Simulation summary

When WPt$_{3}$ in Pmmm is calculated with SCAN (remark: doubtful: it includes the strain energy of another functional's geometry), the formation energy is -0.29 eV/atom. When Zr$_{3}$CN in R32 is calculated with PBEsol, the formation energy is -1.14 eV/atom. We ran r2SCAN on LiAcPb2Se4 in I4/mmm and found that its formation energy is -1.32 eV/atom. We ran r2SCAN+SOC on BeCd$_{2}$Zn$_{2}$Te$_{5}$ in R3m (remark: doubtful: it includes the strain energy of another functional's geometry) and found that its formation energy is -0.48 eV/atom. When Hg$_{3}$CdSe$_{2}$Te$_{2}$ in R3m is calculated with HSE06, the formation energy is -0.38 eV/atom. When NbTaW$_{4}$ in Cmmm is calculated with PET-OMAD-S (machine-learned potential), the formation energy is -0.06 eV/atom. When Hf$_{2}$CuGa in Fm$\bar{3}$m is calculated with vdW-DF3-opt2, the formation energy is -0.30 eV/atom. When Cu$_{4}$SiP in R$\bar{3}$m is calculated with PET-OMat-S (machine-learned potential), the formation energy is -0.01 eV/atom.